Computed values

At the ωB97M-V//ωB97X-D3(BJ) level, the reactant complex of the gas-phase ligand exchange Sc(acac)3 + BH3 → ScH(acac)2 + BH2OC(CH3)(CHC(CH3)(O)) (singlet; acac: acetylacetonate) (remark: not checked against measurements) shows a 298 K enthalpy referenced to the isolated reactants of -70.1 kJ mol⁻¹.